First-principles data

rev-vdW-DF2 on r²SCAN+rVV10 geometries run on single V atom on freestanding 1T-SnS2 monolayer with two S vacancies at nearest sites on opposite faces (remark: the same calculation in r2SCAN+rVV10 missed its lab check; a lower state that displaces an atom of the sheet isn't counted) finished: energy at the most stable site relative to an adatom on the pristine sheet = -0.43 eV